## BF5Ni [No. 15]
r²SCAN results
V/N: 11.5 Å^3/atom